First-principles data

At the PBEsol at r2SCAN's lattice level, Fe substituting for Ga next to Si substituting for Ga (Fe_Ga–Si_Ga) in GaN (charge state 0, C1 symmetry) shows an average distance between the defect Si atom and 4 neighboring N atoms of 1.785 Å.